First-principles data

La₅SbBi₄ (space group No. 87) (+2% uniaxial deformation along [001]) was studied in GGA-PBEsol, where its electronic density of states near the Fermi level (within about 0.2 eV) equals 0.146 states/eV per atom, its strain energy equals 5.238 meV/atom and its axial stress under uniaxial loading (tensile positive) equals 2.336 GPa.

Within HSE06, K2CdSnI6 (space group R3) (+1% biaxial strain in the (0001) plane) is found to have an a of 8.489 angstrom, a unit-cell edge length c of 20.93 angstrom, a density of 4.084 g/cc, an average nearest-neighbor distance of 3.140 angstrom, a min. Cd–1NN distance of 2.955 angstrom and a d_max from Cd to its first coordination shell of 3.121 angstrom.

Al₄InP₂Sb₃ (space group No. 44) (-0.75% uniaxial deformation along [001]) was studied in revPBE0, where its computed electronic band gap equals 2.14 eV.

Within HSE03, Zr₂TiSe₃Te₃ (space group No. 156) (at 4.5 GPa) is found to have an electronic density of states near the Fermi level (within about 0.2 eV) of 0.216 states/eV per atom.